First-principles data

r2SCAN run on Cl on Cu sites at the (211) twin boundary in θ-CuAl2, replacing Cu at the most compressed boundary site, coverage of one solute atom per 0.74 nm² (remark: not checked against measurements; may depend strongly on the coverage) finished: segregation energy from its most stable form, off the lattice sites beside an empty Cu site, in bulk CuAl2 (negative if bound) = 0.02 eV
r2SCAN run on 4H-SiC, germanium-vacancy pair (Ge_Si–V_C), Si at the h site, C at the k site, total moment 0 μB for q = 0 and 1 μB for q = -1, metastable geometry for q = -1 finished: ΔQ in the one-dimensional configuration coordinate diagram (0/-1) = 1.86 amu^½ Å, largest shift in atomic position between the relaxed 0 and -1 charge states = 0.13 Å
HSE06 run on cubic diamond (C), substitutional cadmium, charge -1, spin 1/2, about C3v symmetry, nucleus: C with 4 C at 1.52 to 1.55 Å, 5.38 Å from the atom with the most spin, mean of 3 alike finished: ¹³C Fermi contact term a = 9.28 MHz, axial component b of the carbon-13 hyperfine tensor (A∥ = a + 2b) = 1.25 MHz, integrated spin magnetization in the atom's Voronoi volume = 0.009 electrons, s-projected spin magnetization within the atom's PAW sphere = 0.002 electrons, net p-electron spin within the atom's projector augmented-wave sphere = 0.005 electrons
r²SCAN+rVV10//rev-vdW-DF2 run on Co(iPr-dad)2 adsorbed on Si-terminated CoSi2(111) precovered with 4.0 CH3 per nm², 1.49 nm² cell, iPr-dad: 1,4-diisopropyl-1,4-diazabutadiene (remark: the same calculation in rev-vdW-DF2 missed its lab check on clean surfaces) finished: adsorption energy E_ads (negative = bound) = -0.88 eV, change in adsorbate binding energy from the clean surface (positive = weakened, negative = strengthened) = 0.56 eV